Computed values

Compound; Space group; System; Functional; Remark; Result
2H-NbSe2; -; Te-for-Se substitution, 1 in every 16 substituted; TM; doubtful: the cells may differ in a second way, such as a distortion that only some of them made, so their differences needn't come from the stated change; DOS near E_F (about ±0.4 eV) 0.697 states/eV per atom
Os2B3; P63/mmc; -; BEEF-vdW; -; DOS near E_F (about ±0.4 eV) 0.191 states/eV per atom
Hf6BGe2; P31m; Sc substituting for Hf (14-fold site), 1 in 18; HSE06 hybrid DFT; -; DOS near E_F (about ±0.4 eV) 0.463 states/eV per atom
cabriite (Pd2CuSn); -; neutral Cu-site vacancy (next to 8 Pd and 4 Sn), 32 atoms per supercell; DFT (PBEsol); -; DOS near E_F (about ±0.4 eV) 0.439 states/eV per atom
Pd2AgZn; Fm-3m; neutral Pd-on-Ag antisite, 32-atom cell; DFT (PBEsol); -; DOS near E_F (about ±0.4 eV) 0.252 states/eV per atom
CaIrSn3; I4mm; neutral Sn interstitial, 25-atom cell; DFT (PBEsol); -; DOS near E_F (about ±0.4 eV) 0.381 states/eV per atom
mitrofanovite Pt3Te4; -; Au-for-Pt substitution (next to 6 Te), 1 in every 12 substituted; DFT (PBEsol); -; DOS near E_F (about ±0.4 eV) 0.368 states/eV per atom
MnCo2Sn; Fm-3m; Na-for-Sn substitution, 1 in every 8 substituted; SOGGA; -; "DOS near E_F (about ±0.4 eV) 0.669 states/eV per atom; electron spin polarization in an energy window around E_F 32.12 %; cell spin magnetic moment 37.73 Bohr magnetons; largest local magnetic moment (spin contribution) 3.102 Bohr magnetons"
Nb2Ru; I4/mmm; neutral Ru-site vacancy, 27 atoms per supercell; r2SCAN meta-GGA; -; DOS near E_F (about ±0.4 eV) 0.829 states/eV per atom
NbCoP; P31m; neutral Nb-site vacancy, 27 atoms per supercell; HSEsol; -; DOS near E_F (about ±0.4 eV) 0.444 states/eV per atom
Ag3Al4; R3m; -; DFT (PBEsol); doubtful; DOS near E_F (about ±0.4 eV) 0.289 states/eV per atom
Ti2Mo2SeTe7; P3m1; Bi-for-Te substitution (site 2 of 7), 1 in every 21 substituted; rVV10; -; DOS near E_F (about ±0.4 eV) 0.501 states/eV per atom
MoSi2-type Cr2Al; -; Y-for-Cr substitution, 1 in every 18 substituted; HSE06 hybrid DFT; -; DOS near E_F (about ±0.4 eV) 0.458 states/eV per atom
YLu2Sc3Pd6; Immm; -; HSE12s; -; "DOS near E_F (about ±0.4 eV) 0.515 states/eV per atom; mixing energy relative to YScPd2 and LuScPd2 in the Fm-3m structure 0.601 meV atom⁻¹"
Au6AgSn; P-6m2; neutral Ag-on-Au antisite defect (site 2 of 2), 24 atoms per supercell; TM; doubtful; DOS near E_F (about ±0.4 eV) 0.284 states/eV per atom
AgCr4MnSe8; I-4m2; Br-for-Se substitution (next to 3 Cr and 1 Mn), 1 in every 16 substituted; DFT (PBEsol); -; "DOS near E_F (about ±0.4 eV) 0.225 states/eV per atom; electron spin polarization in an energy window around E_F 89.17 %; cell spin magnetic moment 33 Bohr magnetons; largest local magnetic moment (spin contribution) 4.131 Bohr magnetons"
Ta3Cr8Ga; P3m1; neutral Cr-site vacancy (site 2 of 4), 36 atoms per supercell; r2SCAN+rVV10; -; DOS near E_F (about ±0.4 eV) 0.806 states/eV per atom
TiCrC; R3m; neutral C-site vacancy, 36 atoms per supercell; MS1; -; DOS near E_F (about ±0.4 eV) 0.761 states/eV per atom
Ir3Ru; Fmmm; -; r2SCAN meta-GGA; -; DOS near E_F (about ±0.4 eV) 0.895 states/eV per atom
Ta2VW3; P4/mmm; neutral W-site vacancy (14-fold site), 24 atoms per supercell; r2SCAN+rVV10; -; DOS near E_F (about ±0.4 eV) 0.848 states/eV per atom
Rh3Al; P4/mbm; neutral Rh-site vacancy (13-fold site), 32 atoms per supercell; r2SCAN+SOC; -; DOS near E_F (about ±0.4 eV) 0.848 states/eV per atom
YbNiSb; F-43m; Al substituting for Ni, 1 in 8; r2SCAN meta-GGA; 4f moments left out; "DOS near E_F (about ±0.4 eV) 0.733 states/eV per atom; cell spin magnetic moment 0.001 Bohr magnetons; largest local magnetic moment (spin contribution) 0.000 Bohr magnetons"
La2Ru3RhGe4; P-4m2; -; r2SCAN+SOC; -; DOS near E_F (about ±0.4 eV) 0.429 states/eV per atom
L12 TiRh3; -; Bi-for-Ti substitution, x_Bi = 25%; DFT (PBEsol); -; DOS near E_F (about ±0.4 eV) 0.801 states/eV per atom
Ba2AgAuAs2; P-6m2; -; r2SCAN meta-GGA; -; DOS near E_F (about ±0.4 eV) 0.054 states/eV per atom
Y5Ir2Ga; Fmmm; -; HISS; -; DOS near E_F (about ±0.4 eV) 0.739 states/eV per atom
orthorhombic Cu2GeSe3; Imm2; Sn substituting for Ge, 1 in 5; DFT (PBEsol); doubtful: it relaxed to a cell whose proportions differ from the given one's by over 8%; DOS near E_F (about ±0.4 eV) 0.192 states/eV per atom
Y3TiFe8; Cm; Zn-for-Fe substitution (site 2 of 4), 1 in every 24 substituted; DFT (PBEsol); doubtful; "DOS near E_F (about ±0.4 eV) 0.942 states/eV per atom; electron spin polarization in an energy window around E_F -13.19 %; cell spin magnetic moment 32.27 Bohr magnetons; largest local magnetic moment (spin contribution) 1.824 Bohr magnetons"
La5Ge2Te; Fmmm; neutral Te-site vacancy, 32 atoms per supercell; r2SCAN meta-GGA; -; DOS near E_F (about ±0.4 eV) 1.005 states/eV per atom
VCuAl; I4mm; neutral H interstitial, 27-atom cell; OFR2; -; DOS near E_F (about ±0.4 eV) 0.522 states/eV per atom
Ba3TaSn2O9; P4/mmm; -; r2SCAN+SOC; -; DOS near E_F (about ±0.4 eV) 0.105 states/eV per atom
NbS; P-3m1; Mo-for-Nb substitution, 1 in every 18 substituted; HSE06 hybrid DFT; -; DOS near E_F (about ±0.4 eV) 0.507 states/eV per atom